{"compound": "Ge(001)-2×1 with all other surface sites capped by H", "system": "band of the antisymmetric Ge-H stretch of GeH3 bonded to Ge (4 modes per cell) at the reacting site after the step Ge2H6(g) → GeH3* + GeH3* (at the two atoms of one dimer (bare Ge and bare Ge)), 2.6 nm² cell", "method": "PBEsol", "remark": "the product may have lower forms", "ω_harm (intensity-weighted mean) [cm⁻¹]": 2082}
{"compound": "baddeleyite-type HfO2", "system": "Sn(Hf)-Cu(i) associate, charge 0, spin 1/2, about C1 symmetry, nucleus: O with 1 Sn at 2.15 Å and 3 Hf at 2.15 to 2.23 Å, 2.15 Å from the atom with the most spin", "method": "HSE06", "remark": "this charge is never the stable one", "p-projected spin magnetization within the atom's PAW sphere [electrons]": 0.038}
{"compound": "the aqueous oxidation of the Si-H bond of SiH3-H by H2SO5", "system": "3 further explicit waters, etchant at 1 mol/L, its parts already together, one-step oxidation", "method": "PBE0-D3(BJ)/SMD//B3LYP-D4", "remark": "this method missed its lab check", "free energy of the pre-reaction complex with respect to the isolated reactants at 25 °C [kJ/mol]": 25.2, "ΔG‡ vs separated reactants (Si–O and H–O formation, Si–H and O–O cleavage, transfer of 2 H, 25 °C) [kJ/mol]": 122.3, "relative Gibbs energy of the post-reaction complex (25 °C, separated reactants as zero) [kJ/mol]": -406.6}
{"compound": "clean β-Ga2O3(010) surface", "system": "surface Ga atom (bonded to 5 O; 1.7 Å below the adsorbate-free surface's top heavy atom) beside intact adsorbed HfCl4, coverage 0.73 per nm²", "method": "PBEsol ΔSCF on r²SCAN+rVV10 geometries", "remark": "its lab check passed, but had no case like this; the surface is metastable, as it has a lower form; at best metastable, as a reacted form is lower; a bond of the surface opens", "Ga 2p3/2 CLS relative to the substrate component [eV]": 0.36}